First-principles data

Formula	Symmetry	Functional	Formation energy per atom [eV atom⁻¹]
monoclinic LiUSiO5	C2/c, no. 15	r2SCAN+U	-3.14
orthorhombic Cd3TeSe2	Fdd2, no. 43	r2SCAN+rVV10	-0.65
Cs3YTh2S6	C2/m	r2SCAN+rVV10	-2.01
MnSn2I6	P-31m	r2SCAN+U+rVV10	-0.62
triclinic C2H3AgN3O4Re	P-1, no. 2	r2SCAN+rVV10	-0.63
Sc2HfS4	Cmmm	r2SCAN	-2.05
triclinic CsCr2ThO8	P-1, no. 2	r2SCAN+U	-2.42
Sc2Ti2CSb2	I4/mmm	r2SCAN	-0.93